Simulation summary

PBE+D3(BJ) predicts that MgZnO<sub>2</sub> (P3m1, #156) ((0001)-plane biaxial strain: +0.8%) has an energy relative to the unstrained cell of 0.862 meV/atom and a mean in-plane stress, positive in tension of 1.499 GPa.

MACE-MPA-0+D3(BJ) (machine-learned potential) predicts that W2Mo2S7Se (P3m1) (-1.5% biaxial strain in the (0001) plane, other dimensions held) has an energy relative to the unstrained cell of 8.727 meV/atom and a mean in-plane stress, positive in tension of -5.386 GPa.

WC predicts that Mg<sub>3</sub>ZnS<sub>3</sub>Se (Pmm2, #25) ((001)-plane biaxial strain: -3%) has an energy relative to the unstrained cell of 7.279 meV/atom and a mean in-plane stress, positive in tension of -1.770 GPa.

PBE gives SnSi<sub>7</sub>C<sub>8</sub> (P3m1, #156) (+1.6% biaxial strain parallel to (0001), zero out-of-plane strain) an energy relative to the unstrained cell of 8.934 meV/atom and a mean in-plane stress, positive in tension of 7.868 GPa.

CHGNet 0.3.0 (machine-learned potential) gives WMo<sub>2</sub> (Fmmm, #69) ((100)-plane biaxial strain: -2%) an energy relative to the unstrained cell of 10.08 meV/atom and a mean in-plane stress, positive in tension of -5.055 GPa.

CHGNet 0.3.0+D3(BJ) (machine-learned potential) predicts that WSSe (P-3m1, #164) (ε_[11-20] = -1.5%, uniaxial) has an energy relative to the unstrained cell of 1.152 meV/atom and a uniaxial stress, positive in tension of -1.548 GPa.

PET-MAD-S 1.6 (machine-learned potential) predicts that InAlPAs (Pmm2) (+4.5% shear strain between [100] and [001]) has an energy relative to the unstrained cell of 7.320 meV/atom and a shear stress of 2.138 GPa.

MACE-MPA-0 (machine-learned potential) gives TiGeSi (F222) (-0.5% biaxial strain in the (001) plane) an energy relative to the unstrained cell of 0.676 meV/atom and a mean in-plane stress, positive in tension of -1.450 GPa.

PBE gives InP (ε_[110] = -1%, uniaxial) an energy relative to the unstrained cell of 0.701 meV/atom and a uniaxial stress, positive in tension of -0.847 GPa.

PBE gives Ta2O5 (Cmmm) (+2.25% biaxial strain in the (001) plane) an energy relative to the unstrained cell of 22.42 meV/atom and a mean in-plane stress, positive in tension of 11.00 GPa.

PBE+D3 gives frankdicksonite (BaF<sub>2</sub>) (+1.6% axial strain along [111] at fixed cross-section) an energy relative to the unstrained cell of 1.331 meV/atom and a uniaxial stress, positive in tension of 1.326 GPa.

SevenNet-l3i5+D3(BJ) (machine-learned potential) gives WMoS<sub>2</sub>Se<sub>2</sub> (Pm, #6) (ε_[100] = +1.5%, uniaxial) an energy relative to the unstrained cell of 1.718 meV/atom and a uniaxial stress, positive in tension of 2.005 GPa.

PET-MAD-S 1.6 (machine-learned potential) predicts that Sc<sub>2</sub>InGa<sub>2</sub>N<sub>5</sub> (R-3m, #166) ((0001)-plane biaxial strain: +0.75%) has an energy relative to the unstrained cell of 1.904 meV/atom and a mean in-plane stress, positive in tension of 3.725 GPa.

PET-OMAD-S (machine-learned potential) predicts that pseudobrookite MgTi<sub>2</sub>O<sub>5</sub> ((100)-plane biaxial strain: -1%) has an energy relative to the unstrained cell of 1.910 meV/atom and a mean in-plane stress, positive in tension of -2.760 GPa.

PET-OMAD-S (machine-learned potential) predicts that BiNbTe4 (Imma, no. 74) (+1% (010) biaxial strain, out-of-plane dimension fixed) has an energy relative to the unstrained cell of 1.025 meV/atom and a mean in-plane stress, positive in tension of 0.483 GPa.

SevenNet-0 (machine-learned potential) predicts that Zr<sub>10</sub>SiAsSb<sub>6</sub> (P-31m, #162) (ε_[0001] = -1%, uniaxial) has an energy relative to the unstrained cell of 0.470 meV/atom and a uniaxial stress, positive in tension of -0.736 GPa.

LDA predicts that Cs<sub>4</sub>WTeO<sub>6</sub> (P3, #143) (under +6.75% shear between [1-100] and [11-20]) has an energy relative to the unstrained cell of 3.604 meV/atom and a shear stress of 0.689 GPa.

PBE predicts that In<sub>2</sub>SbAs (P-4m2, #115) ((001)-plane biaxial strain: +1%) has an energy relative to the unstrained cell of 1.074 meV/atom and a mean in-plane stress, positive in tension of 0.513 GPa.

PBEsol predicts that BaSrZr<sub>2</sub>O<sub>6</sub> (Amm2, #38) (ε_[001] = +1.2%, uniaxial) has an energy relative to the unstrained cell of 1.213 meV/atom and a uniaxial stress, positive in tension of 2.271 GPa.

Stillinger-Weber (force field) predicts that HgZnS<sub>2</sub> (P3m1, #156) ((11-20)-plane biaxial strain: +1%) has an energy relative to the unstrained cell of 1.705 meV/atom and a mean in-plane stress, positive in tension of 1.180 GPa.

MACE-MPA-0 (machine-learned potential) gives ZrAl (P4/mmm, #123) (ε_[001] = +0.8%, uniaxial) an energy relative to the unstrained cell of 0.501 meV/atom and a uniaxial stress, positive in tension of 1.057 GPa.

GFN1-xTB (tight binding) predicts that Ti<sub>4</sub>CN<sub>3</sub> (Cmmm, #65) (+1% biaxial strain parallel to (100), zero out-of-plane strain) has an energy relative to the unstrained cell of 3.780 meV/atom and a mean in-plane stress, positive in tension of 5.383 GPa.

r²SCAN predicts that CaPd<sub>2</sub>As<sub>2</sub> (I4/mmm, #139) ((001)-plane biaxial strain: -3%) (remark: doubtful) has an energy relative to the unstrained cell of 13.79 meV/atom.

PET-MAD-S 1.6 (machine-learned potential) predicts that HfZrN<sub>2</sub> (P4/nmm, #129) ((110)-plane biaxial strain: -3.6%) has an energy relative to the unstrained cell of 61.11 meV/atom and a mean in-plane stress, positive in tension of -25.25 GPa.

PBEsol predicts that BaHf<sub>2</sub>O<sub>6</sub>Sr (P4/mmm, #123) (-1.5% biaxial strain in the (001) plane, other dimensions held) (remark: doubtful) has an energy relative to the unstrained cell of 9.564 meV/atom.

PET-OMAD-S+D3(BJ) (machine-learned potential) predicts that W<sub>3</sub>MoS<sub>8</sub> (P-6m2, #187) ((0001)-plane biaxial strain: +3%) has an energy relative to the unstrained cell of 27.77 meV/atom and a mean in-plane stress, positive in tension of 8.576 GPa.

r2SCAN+D3(BJ) predicts that Ti<sub>2</sub>Sn<sub>2</sub>S<sub>5</sub>Se<sub>3</sub> (Pm, #6) (-2.4% axial strain along [100] at fixed cross-section) has an energy relative to the unstrained cell of 4.919 meV/atom and a uniaxial stress, positive in tension of -2.877 GPa.

PBE gives CdTe (P6<sub>4</sub>22, #181) (+2% axial strain along [0001] at fixed cross-section) an energy relative to the unstrained cell of 2.468 meV/atom and a uniaxial stress, positive in tension of 1.203 GPa.

GFN1-xTB (tight binding) predicts that Ti<sub>4</sub>C<sub>3</sub>N (R-3m, #166) ((0001)-plane biaxial strain: -1.5%) has an energy relative to the unstrained cell of 6.507 meV/atom and a mean in-plane stress, positive in tension of -7.551 GPa.

SevenNet-0 (machine-learned potential) predicts that BaCaTi2O6 (Imm2) (-3% uniaxial strain along [100], other dimensions held) has an energy relative to the unstrained cell of 8.193 meV/atom and a uniaxial stress, positive in tension of -7.040 GPa.

MACE-MPA-0 (machine-learned potential) gives In3Ga3N4Sb2 (Cm) (+1.5% biaxial strain in the (100) plane) an energy relative to the unstrained cell of 2.258 meV/atom and a mean in-plane stress, positive in tension of 1.261 GPa.

r2SCAN+D3(BJ) predicts that Te (Pm-3m, #221) (under +3% shear between [110] and [001]) has an energy relative to the unstrained cell of 0.496 meV/atom and a shear stress of 0.141 GPa.